| Compound | Space group | Method | Result | measured |
|---|---|---|---|---|
| Th2Si(P2O7)3 | P-1 | r2SCAN meta-GGA | theoretical density 3.93 g/cm³; energy above the convex hull of competing phases 43 meV atom⁻¹; energy of cohesion 6.00 eV atom⁻¹ | - |
| PbAuCaLi | F-43m, #216 | r2SCAN meta-GGA | theoretical density 8.69 g/cm³; energy above the convex hull of competing phases 38 meV atom⁻¹; energy of cohesion 3.06 eV atom⁻¹; density of states at the Fermi level 0.13 per eV per atom | - |
| molybdenum(VI) oxide | P31m, #157 | DFT (PBEsol) | theoretical density 3.93 g/cm³ | MoO3 (Pnma): density 4.69 g/cm³ (298 K) |
| Na4H2Cl | R-3m, #166 | r2SCAN+rVV10 | theoretical density 1.55 g/cm³; energy above the convex hull of competing phases 73 meV atom⁻¹; energy of cohesion 2.21 eV atom⁻¹; density of states at the Fermi level 0.08 per eV per atom | - |
| Mg5CaSb4 | P-3m1, #164 | r2SCAN+rVV10 | theoretical density 3.99 g/cm³; energy above the convex hull of competing phases 5 meV atom⁻¹; energy of cohesion 2.93 eV atom⁻¹ | - |
| Pd2YLi | Fm-3m, #225 | DFT (PBE) | theoretical density 6.94 g/cm³; energy above the convex hull of competing phases 35 meV atom⁻¹; energy of cohesion 3.98 eV atom⁻¹; density of states at the Fermi level 0.42 per eV per atom | - |
| PbGe3Te4 | R3m | vdW-DF3-opt2 | theoretical density 6.68 g/cm³; energy above the convex hull of competing phases 23 meV atom⁻¹ | - |
| Hf4CN3 | I4/mmm, #139 | DFT (PBEsol) | theoretical density 13.72 g/cm³; density of states at the Fermi level 0.27 per eV per atom | - |
| TaLi3S4 | I-42m, #121 | r2SCAN+rVV10 | theoretical density 3.21 g/cm³; energy above the convex hull of competing phases 48 meV atom⁻¹; energy of cohesion 4.53 eV atom⁻¹ | - |
| ZnCl2 | Pna21 | r2SCAN+rVV10 | theoretical density 3.12 g/cm³; energy above the convex hull of competing phases -736 meV atom⁻¹; energy of cohesion 2.86 eV atom⁻¹ | density 2.98 g/cm³ (δ, calculated from lattice parameters); ZnCl2 (phase not stated): cohesive energy 789.14 kJ/mol, or 2.7263 eV per atom (enthalpy of atomisation at 298.15 K) |
| molybdenum dibromide dioxide | Cc, #9 | r2SCAN+rVV10 | theoretical density 4.27 g/cm³; energy above the convex hull of competing phases -33 meV atom⁻¹; energy of cohesion 4.35 eV atom⁻¹ | - |
| AgCs2F3 | Immm, #71 | r2SCAN+rVV10 | theoretical density 5.28 g/cm³; energy above the convex hull of competing phases 31 meV atom⁻¹; energy of cohesion 3.56 eV atom⁻¹ | - |
| SnPb4In2 | R-3m, #166 | r2SCAN+rVV10 | theoretical density 9.72 g/cm³; energy of cohesion 2.99 eV atom⁻¹; density of states at the Fermi level 0.50 per eV per atom | - |
| yttrium fluoride | R-3c, #167 | r2SCAN+rVV10 | theoretical density 5.10 g/cm³; energy of cohesion 6.07 eV atom⁻¹ | YF3 (Pnma): density 5.069 g/cm³, cohesive energy 6.14 eV per atom (heats of formation) |
| BaNaPO4 | P3m1, #156 | r2SCAN meta-GGA | theoretical density 4.29 g/cm³; energy above the convex hull of competing phases -4 meV atom⁻¹; energy of cohesion 5.41 eV atom⁻¹ | BaNaPO4 (phase not stated): density 4.27 g/cm³ (Eu-doped) |
| CaGeI4 | Pmma, #51 | optB86b-vdW | theoretical density 4.52 g/cm³; energy above the convex hull of competing phases 47 meV atom⁻¹ | - |
| Li6B3Sb | C2/m, #12 | r2SCAN meta-GGA | theoretical density 2.33 g/cm³; energy above the convex hull of competing phases 56 meV atom⁻¹; energy of cohesion 3.44 eV atom⁻¹; density of states at the Fermi level 0.10 per eV per atom | - |
| Ti2NdLiO6 | Pmc21, #26 | r2SCAN meta-GGA | theoretical density 5.06 g/cm³; energy above the convex hull of competing phases 13 meV atom⁻¹ | - |
| GaRhY | Pnma, #62 | r2SCAN meta-GGA | theoretical density 7.69 g/cm³; energy of cohesion 5.08 eV atom⁻¹; density of states at the Fermi level 0.57 per eV per atom | - |
| ZrCuTe2 | P-3m1, #164 | r2SCAN meta-GGA | theoretical density 7.27 g/cm³; energy above the convex hull of competing phases 206 meV atom⁻¹; energy of cohesion 4.12 eV atom⁻¹; density of states at the Fermi level 0.50 per eV per atom | - |
| Ca2PF | Pmmn | r2SCAN meta-GGA | theoretical density 2.55 g/cm³; energy above the convex hull of competing phases 23 meV atom⁻¹; energy of cohesion 4.52 eV atom⁻¹ | - |
| Sr2CO6Se | P21/m, #11 | DFT (PBEsol) | theoretical density 4.28 g/cm³ | - |
| Ce2SbON | P42/mmc, #131 | r2SCAN meta-GGA | theoretical density 7.14 g/cm³; energy above the convex hull of competing phases -14 meV atom⁻¹; energy of cohesion 5.85 eV atom⁻¹; density of states at the Fermi level 0.00 per eV per atom | - |
| InZn2LiO4 | Pc, #7 | r2SCAN meta-GGA | theoretical density 5.35 g/cm³; energy above the convex hull of competing phases 36 meV atom⁻¹; energy of cohesion 4.04 eV atom⁻¹ | - |
| W2HfB4 | Immm, #71 | DFT (PBEsol) | theoretical density 14.00 g/cm³; density of states at the Fermi level 0.30 per eV per atom | - |
| CuScSiH | P-6m2, #187 | DFT (PBEsol) | theoretical density 4.76 g/cm³; density of states at the Fermi level 0.29 per eV per atom | - |
| PbNa3F6 | R3, #146 | rev-vdW-DF2 | theoretical density 4.27 g/cm³; density of states at the Fermi level 0.278 per eV per atom | - |
| Be2Os(CN)6 | P1 | r2SCAN+rVV10 | theoretical density 3.17 g/cm³; energy of cohesion 6.20 eV atom⁻¹ | - |
| GaCa2H2 | I4/mmm, #139 | r2SCAN+rVV10 | theoretical density 2.84 g/cm³; energy above the convex hull of competing phases 99 meV atom⁻¹; energy of cohesion 2.97 eV atom⁻¹; density of states at the Fermi level 0.21 per eV per atom | - |
| Be2B3P7O24 | P-4, #81 | r2SCAN+rVV10 | theoretical density 2.18 g/cm³; energy above the convex hull of competing phases 38 meV atom⁻¹; energy of cohesion 5.82 eV atom⁻¹ | - |
| NbCs2Br6 | Fm-3m, #225 | r2SCAN+rVV10 | theoretical density 4.56 g/cm³; energy above the convex hull of competing phases -52 meV atom⁻¹; energy of cohesion 3.51 eV atom⁻¹ | - |
| GaLuI | P-3m1, #164 | r2SCAN+rVV10 | theoretical density 7.55 g/cm³; energy above the convex hull of competing phases -21 meV atom⁻¹; energy of cohesion 4.11 eV atom⁻¹; density of states at the Fermi level 0.18 per eV per atom | - |